- AuPd4Ti4 in #139: DFT-r2SCAN colour CIELAB (L*) 79, colour CIELAB (a*) -1, colour CIELAB (b*) 0.00, colour CIELAB (C*) 1
- Al8Mn4Sc in #139: DFT-r2SCAN colour CIELAB (L*) 79, colour CIELAB (a*) 0.00, colour CIELAB (b*) 3, colour CIELAB (C*) 3
- NiPt2Zr in #123: DFT-r2SCAN colour CIELAB (L*) 81, colour CIELAB (a*) 2, colour CIELAB (b*) -3, colour CIELAB (C*) 4
- Y3Rh9Sn3P2 in P-62m: DFT-r2SCAN colour CIELAB (L*) 76, colour CIELAB (a*) 2, colour CIELAB (b*) 3, colour CIELAB (C*) 4